Formula, Space group, System, Functional, Remark, Result
reaction Ru(dmpd)2* → Ru(CH3C(CH)CHC(CH2)CH3)(dmpd)* + H* on Ru(0001) precovered with 5.0 H per nm², -, "1.59 nm² cell, dmpd: 2,4-dimethylpentadienyl", harmonic transition-state theory on rev-vdW-DF2, "this method missed its lab check on clean surfaces' barriers; the search may have missed a lower arrangement of the layer; the barrier may be too low, as DFT didn't follow the whole path; any barrier to entering the layer is left out; no saddle, as the path falls straight to the products; may be too fast, as any rise to the separated fragments isn't counted", "log10 of the reaction probability per collision from the gas (300 °C, if the layer doesn't block it) 0.0"
ZnCl2 adsorbed on Rh(111) precovered with 11.9 Zn per nm², -, 1.01 nm² cell, rev-vdW-DF2, the surface itself rearranges; an adsorbed state may be short-lived, shortest bond from adsorbate Zn to surface Rh 2.57 Å; shortest bond from adsorbate Cl to surface Zn 2.25 Å; longest Zn-Cl bond length within the adsorbate 2.52 Å
ZrO2 in space group Pca2₁ (No. 29), -, "biaxially strained (+3%) (011) film, monodomain state, direction 1 the long axis and direction 3 the polar axis, with P measured from fluorite", DFT-LDA, not checked against measurements, elastic constant C11 272 GPa; elastic constant C22 343 GPa; elastic constant C33 345 GPa; elastic constant C23 107 GPa; elastic constant C13 73 GPa; elastic constant C12 100 GPa
clean Si(100)-p(2×2) asymmetric-dimer surface after addition of 13.5 F/nm², -, "one impact of a neutral 25 eV Ar atom, normal incidence, impact parameters 0.72 Å to F (1.0 Å above the surface) and 1.81 Å to Si (0.2 Å below), slab at 0 K, depth measured from the topmost host atom, positive inward", r²SCAN molecular dynamics, "one trajectory, not a mean", kinetic energy of the slab (at 279.9 fs) 9.15 eV; kinetic energy of the slab (at 321.3 fs) 6.76 eV
"missing O atom with N added, near the boundary of amorphous HfO2 on amorphous In3GaZn2O8", -, 0.5 angstroms inside the In3GaZn2O8 (amorphous) from interface 1, HSE06 hybrid DFT, one site in one model; this method missed its lab check, isotropic N-14 hyperfine coupling of the atom with the most spin (charge state +3) 25.9 MHz
MnP-type nickel monosilicide, "Pnma, No. 62", V_Ni center, RPBE, not checked against measurements, relaxation volume -4.7 Å³; slope of the formation energy with tensile biaxial strain in the (001) plane 65 meV/%; slope of the formation energy with tensile strain under uniaxial stress along [100] 0 meV/%
the gas-phase dissociative electron attachment e⁻ + (SiF3)2O → SiF3OSiF2 + F⁻, -, parent molecule: hexafluorodisiloxane, PBE0-D3(BJ)//ωB97X-D3(BJ), not checked against measurements, thermochemical threshold energy at 0 K 3.54 eV
"In-Ga-Zn oxide (amorphous, 2:3:1 metal atomic ratio)", -, "O atom (bonded to 1 In and 2 Ga; 2.45 Å from the defect) at interstitial H (charge -1; as H on metal; nearest metals Zn at 1.6 Å, Ga at 1.9 Å, Zn at 2.3 Å, Ga at 2.8 Å and Ga at 3.0 Å)", r2SCAN meta-GGA, such values missed their lab check; a learned potential made the glass; usually not the lowest form at this charge, quadrupole coupling C_Q of ¹⁷O 5.52 MHz; field-gradient asymmetry η 0.38
gaseous Te(OH)2, -, name: dihydroxotellurium, binary-encounter-Bethe (BEB) theory on Hartree-Fock orbitals with an ωB97M-V threshold, not checked against measurements, peak total electron-impact ionization cross section 8.00 Å²; electron energy at the peak of the ionization cross section 74 eV
α-cristobalite SiO2(101) surface with 4.9 single silanol groups per nm², -, "band of the Mo-Cl stretch of Cl bonded to Mo (one mode per cell) at the reacting site after the step O-MoCl4* + H2O + H2O → O-MoCl3(OH)* + HCl + H2O (earlier: MoCl5 binds at O-H and loses Cl as HCl), simulation cell of 1.6 nm²", GGA-PBEsol, "such values missed their lab check in r2SCAN+rVV10; the product may have lower forms; less sure, as it couples to atoms that were held", harmonic wavenumber 414 cm-1
the reaction Al(C2H5)Cl2* → Al(C2H5)Cl* + Cl* on Al-terminated Al3Ti(110), -, -, RPBE//rev-vdW-DF2, this method puts whole depositions too far uphill, reaction energy (each species adsorbed separately) 0.11 eV
α-Al2O3, R-3c, "vacancy on O's site, neutral, 1e20 defects/cm³, averaged over directions", r²SCAN + T-matrix and Boltzmann transport, this method missed its lab check; a lower structure may have been missed; this charge state may not be the stable one, lattice thermal conductivity at 200 K 63.7 W/(m K); lattice thermal conductivity at 400 K 25.0 W/(m K); lattice thermal conductivity at 600 K 16.3 W/(m K)
LaIr3Ge2, P6/mmm, r2SCAN structure, LAK + Boltzmann transport with a constant mean free path, the same calculation in r2SCAN missed its lab check; so anisotropic that a polycrystal's value can lie far from the mean, apparent carrier density from the size of the mean Hall coefficient at 295 K 2.62 ×10²² cm⁻³; Hall mobility at 295 K per nm of mean free path 1.44 cm²/(V s)
cubic tantalum carbide, "Fm-3m, No. 225", "bound B–vacancy pair, with the vacancy on the C site,, B–Ta coordination number 6, E_f(V_C) included, reference states: rhombohedral α-B and elemental C", RPBE on rescaled r²SCAN geometries, not checked against measurements, solution energy (without zero-point energy) -0.06 eV
hexagonal titanium aluminum nitride Ti2AlN, "P63/mmc, No. 194", "neutral V_Al center, Δμ_Al = 0 relative to the pure element", RPBE on rescaled r²SCAN geometries, not checked against measurements, defect formation energy 2.96 eV
the reaction CH3NCH2* → CH3NCH* + H* on Co/Si-terminated CoSi(100), -, -, rev-vdW-DF2, -, C-H distance in the transition state (breaking bond) 1.64 Å; magnitude of the transition state's imaginary frequency (rigid slab) 563 cm-1; net Bader charge on the adsorbate in the transition state -0.66 e; zero-point correction to the forward barrier -0.15 eV
InGaZnO4, P2/m, "N on O's site next to Sn on Ga's site, Ga and Zn ordered in rows, charge +1, spin 1/2, on the O site with 2 Ga and 2 Zn at a mean 2.03 Å, about C1 symmetry, nucleus: O with 2 Ga at 1.88 to 2.23 Å and 2 Zn at 1.95 to 1.99 Å, 2.72 Å from the atom with the most spin", HSE06 hybrid DFT, -, isotropic ¹⁷O hyperfine coupling a -17.9 MHz; axial ¹⁷O hyperfine coupling b (A∥ = a + 2b) -8.26 MHz; quadrupole coupling eQVzz/h of ¹⁷O 3.00 MHz; field-gradient asymmetry η 0.79; net spin on the atom (in its Voronoi cell) 0.045 electrons; net s spin on the atom (in its PAW sphere) 0.002 electrons
bare W(110), -, "reaction AlMe3 → AlMe2* + Me* (AlMe3 = trimethylaluminium) at a full inhibitor layer of acetic acid (bound by AcOH → C2H3O2* + ½ H2; 7.4 per nm²), less one molecule per cell,, 1.48 nm² cell, gas at 10 Pa", transition-state theory on r²SCAN+rVV10, "not checked against measurements; from a constrained structure, not a true saddle; the inhibitors move aside, over an unknown barrier; the true top may be higher; with estimated vibrations", log10 of the prefactor of the reaction from the adsorbed state in s⁻¹ (250 °C) 13.1; log10 of the rate constant of the reaction from the adsorbed state in s⁻¹ (250 °C) -1.0
a 4-layer stack of MoSe2 in AbA BcB CbC BaB stacking, -, "sites lettered from the bottom, anions in capitals", r²SCAN+rVV10, not checked against measurements, interlayer binding energy (per interface) 21.84 meV/Å²; electrostatic potential step (vacuum above minus below) -97.6 mV; out-of-plane 2D polarization (positive upward) -0.864 pC/m
"In-Ga-Zn oxide (amorphous, 1:3:2 metal atomic ratio)", -, "O atom (bonded to 3 Ga at 1.81 to 1.88 Å), melt-quench model no. 3, without defects", LAK on r²SCAN geometries, such values missed their lab check; a learned potential made the glass, quadrupole coupling C_Q of ¹⁷O 3.78 MHz
"reaction Si(OH)3-OGa(OH)2(H2O) + HF (aqueous Si–O cleavage, Ga silicate cluster model)", -, "with 3 extra explicit water molecules and 1 M etchant, via an associative route", ωB97M-V/SMD//B3LYP-D4, "this method missed its lab check; includes the metal's uptake of water; the metal may hold too few waters; forms with a further bridge, which can be much lower, were left out", "Gibbs energy of the reactant complex relative to the separated reactants (25 °C) -7.8 kJ/mol; Gibbs energy of the first transition state relative to the separated reactants (Si-F forms, 25 °C) 26.2 kJ/mol; Gibbs energy of the first intermediate relative to the separated reactants (adduct, 25 °C) 22.3 kJ/mol; Gibbs energy of the second transition state relative to the separated reactants (2 H transfers, 25 °C) 41.8 kJ/mol; Gibbs energy of the second intermediate relative to the separated reactants (adduct, 25 °C) -0.7 kJ/mol; Gibbs energy of the third transition state relative to the separated reactants (Si-O breaks, 25 °C) 16.6 kJ/mol"
gas-phase reaction Ir(C5Me5)(C2H4)2 + NH3 → Ir(NH2)(C2H4)2 + C5Me5H, -, -, transition-state theory on ωB97M(2)//ωB97M-V, not checked against measurements; the saddle lies below the separated products; the barrier from the reactants' complex may be much higher, log10 of the rate per molecule in s⁻¹ under 100 Pa of the co-reactant (200 °C) -22.2; log10 of the rate per molecule in s⁻¹ under 100 Pa of the co-reactant (300 °C) -18.1; log10 of the rate per molecule in s⁻¹ under 100 Pa of the co-reactant (400 °C) -15.2
the reaction Mo((CH3)3CN)2(N(CH3)2)2* → Mo((CH3)3CN)2(N(CH3)2)* + N(CH3)2* on Mo(110) precovered with 3.4 N(CH3)2 per nm², -, 1.75 nm² cell, rev-vdW-DF2, this method missed its lab check on clean surfaces' barriers; it binds differently on the clean surface, "energy of the transition state less that on the clean surface, both relative to the gas 4.27 eV"
NbIr, P4/mmm, -, TASK, not checked against measurements; the lattice has imaginary phonons at 295 K in one or more functionals, "product ρλ of resistivity and mean free path (constant mean free path, along a) 5.74 ×10⁻¹⁶ Ω m²; product ρλ of resistivity and mean free path (constant mean free path, along c) 6.20 ×10⁻¹⁶ Ω m²; product ρλ of resistivity and mean free path (constant mean free path, averaged over directions) 5.89 ×10⁻¹⁶ Ω m²"